First-principles data

At the LDA level, the (10-10) face of Al3ZnSc3Ge2 [P-62m] (11.7 Å thick film) (remark: doubtful: it includes the strain energy of another functional's geometry) shows a surface formation energy of 1.39 J m⁻².

At the r²SCAN level, the neutral point defect V_O (site 3 of 4) in ordered Mg0.125Zn0.875O [C2] (32-atom supercell) shows a mean radial displacement of the defect's first coordination shell (positive outward) of -0.161 Å and a maximum host-atom displacement of 0.256 Å.

At the PBEsol level, a neutral In vacancy (site 1 of 3) in ScInN2 [P4mm] (48-atom cell) shows a calculated largest spacing between adjacent energy levels near the Fermi level of 0.274 eV and a calculated HOMO-LUMO energy gap ΔE_HL of 0.000 eV.

At the r²SCAN level, the (10-10) face of FeBa3Sb2O6 [P-3m1] (15.0 Å thick film) (remark: not the ground state) shows a magnetic moment per atom of 0.35 Bohr magnetons per atom.

According to HSE06, the (100) face of Cu2AuSiS4 [I-42m] (13.4 Å thick film) has an electron work function of 6.55 eV.

At the PBEsol level, MgZn3Mo4O16 [C2] shows a formation energy from the elements of -2.01 eV/atom.

According to PBEsol, Pt4La4Sr [I4/m] has a formation energy from the elements of -0.92 eV/atom.

According to r²SCAN, Si substituting for As in a sheet of AsP (1 in 24) has a unit-cell edge length a of 3.436 Å, a b of 5.937 Å, an out-of-plane distance between the outermost atoms of 1.609 Å, a mean dopant–neighbour distance over the 3 closest atoms of 2.307 Å and a ΔA_atom/A_atom of 0.210 %.

According to sX-LDA, the (100) face of Tl3AgTe2 [P21/c] (9.9 Å thick film) has a calculated minimum direct band gap of 1.057 eV.

At the PBEsol+DMFT level, RhIr2Cr [I-4m2] shows a largest screened d-shell local moment in the paramagnetic phase of 1.312 μ_B, a largest unscreened (instantaneous) d-shell local moment of 2.429 μ_B and a ratio of the quasiparticle effective mass to the band mass of 1.982.

According to PBEsol, the (100) surface of WRuNi2 [I-4m2] (7.4 Å film) has a N(E) within ~0.2 eV of E_F of 1.132 states/eV per atom.

According to r2SCAN+D3(BJ), the (010) surface of Fr2Zn2Te3 [C2/m] (11.2 Å film) (remark: doubtful: the cell's symmetry or starting geometry may have kept it from a lower structure) has a calculated band gap of 1.90 eV.